First-principles data

- SnZnO2 (Pm): r²SCAN lattice parameter a 4.722 Å, b 3.309 Å, lattice parameter c 7.641 Å, ρ 6.017 g/cc, average nearest-neighbour interatomic distance 2.013 Å, β (conventional cell) 92.64 °
- Ta2Ru3Rh3 (Pm): r²SCAN ρ 13.96 g/cc, average nearest-neighbour interatomic distance 2.696 Å, lattice parameter a 5.498 Å, b 4.386 Å, lattice parameter c 5.526 Å, β (conventional cell) 119.6 °
- ordered GaSe0.375S0.625 (P1), neutral selenium vacancy defect (site 1 of 3), 32-atom supercell, referenced to the pure elements: PET-OMat-S+D3(BJ) (machine-learned potential) formation enthalpy 2.55 eV
- MgAu2Sn (P4/mmm), In substituting for Au, 1 in 16: LDA (remark: doubtful: it includes the strain energy of another functional's geometry) substitution energy E_sub 0.84 eV
- GaAl4As4Sb (100) surface (I-4m2), 8.2 Å slab: PBEsol ionization potential 4.98 eV
- K3NbSe2Te2 (Fmm2): WC (remark: doubtful: it includes the strain energy of another functional's geometry) E_f -0.98 eV per atom
- MgScPtCu (F-43m), neutral platinum-on-magnesium antisite, 32-atom supercell, referenced to the pure elements: PET-MAD-S 1.6 (machine-learned potential) formation enthalpy -0.04 eV
- orthorhombic MnAl6, platinum-on-aluminum substitution (site 2 of 3), substituted fraction x = 1/24: r²SCAN average DOS within approximately ±0.4 eV of the Fermi level 0.362 states/eV per atom